Computed values

r2SCAN gives CoSi2-contacted silicon with a type-B interface and a doping level of 3×10²⁰/cm³ a depth of the Fermi level EF inside the slab's energy bands of 0.00 eV, a log10 of the n-type specific contact resistance of -8.76 Ω cm² and a log10 of ρc for the p-type contact of -8.94 Ω cm².